First-principles data

| Formula | Space group | Case | Theory | Remark | Result |
|---|---|---|---|---|---|
| Y₂SO₆ | I-42m, no. 121 | - | HSE | - | cell volume per atom 12.6 Å3/atom |
| Ru2NiAl3 | P4/mmm | -0.8% uniaxial strain along [001] | GGA-PBEsol | - | cell volume per atom 12.7 Å3/atom |
| AlInNa₂Te₄ | I-4, no. 82 | - | WC | without LO-TO splitting | maximum zone-center phonon frequency (no LO-TO splitting) 324 1/cm |
| ordered In₀.₂₅Al₀.₇₅N | Pm, no. 6 | +3% (001) biaxial strain, out-of-plane dimension fixed | GGA-PBEsol | - | theoretical Eg^dir 1.844 eV |
| CuLaF₆ | R-3, no. 148 | - | SevenNet-l3i5 (machine-learned potential) | doubtful: it relaxed to a cell whose proportions differ from the given one's by over 8% | lowest Γ-point phonon frequency excluding acoustic modes (imaginary reported as negative) 58.73 1/cm |
| Mn3AuN | P-4m2 | - | MGGAC | doubtful: the average over energy may be far from the value at the Fermi level itself, and can even change the other way | N(E) within ~0.4 eV of EF 0.489 states/eV per atom |
| VSTe | I212121 | - | HSE | - | theoretical energy gap 0.00 eV |
| ScCl₃ | Pmmn, no. 59 | - | optPBE-vdW | - | reflectance (589 nm) 12.90 %; index of refraction n for 589 nm light 2.121; optical extinction coefficient at a wavelength of 589 nm 0.000; index of refraction n for 193 nm light 1.404; optical extinction coefficient at a wavelength of 193 nm 0.960 |
| CaB₂Se₄ | Cccm, no. 66 | - | LDA | doubtful: it includes the strain energy of another functional's geometry | ΔEf -0.65 eV atom⁻¹ |
| Co2B | Fddd | no spin | vdW-DF2 | - | N(E) within ~0.4 eV of EF 1.501 states/eV per atom |
| In₄ZnP₄Se | R3m, no. 160 | (0001) plane strained biaxially by +2.4% | HSE | - | cell volume per atom 26.1 Å3/atom |
| MoCl3 | Pm-3m | at 1.5 GPa | MS-PBEl | - | N(E) within ~0.2 eV of EF 1.133 states/eV per atom; average Fermi velocity 3.624 10⁵ m/s |
| LiTlO | C2/m | - | r²SCAN+D3(BJ) | - | theoretical Eg^dir 0.927 eV |
| C₆H₁₂N₂S₄ | P-1, no. 2 | - | rVV10 | - | lowest Γ-point phonon frequency excluding acoustic modes (imaginary reported as negative) 68.35 1/cm |
| In₂Cu₂MgS₅ | Cc, no. 9 | - | r²SCAN | - | average electron effective mass 0.14 m0 |
| La3CP | Cmcm | - | GGA-PBEsol | - | K0 66 GPa |